DFT results

WC gives the (10-10) surface of VCu2 in P6/mmm (14.3 Å film) (remark: doubtful: it includes the strain energy of another functional's geometry) a surface energy per unit area of 2.6 J/m^2.
rev-vdW-DF2 predicts that a hexagonal AuTi₄AsN₂(112̄0) slab in P6̄m2, No. 187 (6.1 Å thick film) (remark: doubtful: it includes the strain energy of another functional's geometry) has a surface energy per unit area of 2.0 J/m^2.
DFT-HSE06 predicts that a rhombohedral Cd₄MgSe₂Te₃(112̄0) slab in R3m, No. 160 (4.5 Å thick film) has a surface energy per unit area of 0.2 J/m^2.
PET-MAD-S 1.6 (machine-learned potential) predicts that the (100) surface of Pt2AgGa2 in P4/mbm (11.1 Å film) has a surface energy per unit area of 1.4 J/m^2.
PET-OMAD-S (machine-learned potential) gives the (11-20) surface of La2Ag2SiSn in P3m1 (4.6 Å film) a surface energy per unit area of 1.0 J/m^2.
r2SCAN+SOC predicts that a tetragonal AlGaPt₂Sr(100) slab in I4̄m2, No. 119 (4.2 Å thick film) (remark: doubtful: it includes the strain energy of another functional's geometry) has a surface energy per unit area of 1.2 J/m^2.
DFT-HSE06 gives a (001)-oriented surface of orthorhombic barium triselenide (BaSe₃) in Cmcm, No. 63 (8.8 Å thick film) a surface energy per unit area of 0.2 J/m^2.
DFT-PBEsol gives a monoclinic Al₃Ir₂Ca₂(100) slab in C2/m, No. 12 (9.4 Å thick film) a surface energy per unit area of 1.4 J/m^2.
PET-OMAD-S (machine-learned potential) predicts that a monoclinic In₂Au₃Pt(100) slab in C2/m, No. 12 (12.7 Å thick film) has a surface energy per unit area of 1.0 J/m^2.
BEEF-vdW gives the (110) surface of Pt5Pd3 in P4/mmm (9.8 Å film) (remark: doubtful: it includes the strain energy of another functional's geometry) a surface energy per unit area of 1.7 J/m^2.
DFT-HSE06 gives a tetragonal AuNi(110) slab in P4/nmm, No. 129 (8.0 Å thick film) (remark: doubtful: it includes the strain energy of another functional's geometry) a surface energy per unit area of 1.0 J/m^2.
HISS+SOC gives a tetragonal AlPt₂Hf₂Sb(110) slab in I4̄2d, No. 122 (8.8 Å thick film) (remark: doubtful: it includes the strain energy of another functional's geometry) a surface energy per unit area of 2.1 J/m^2.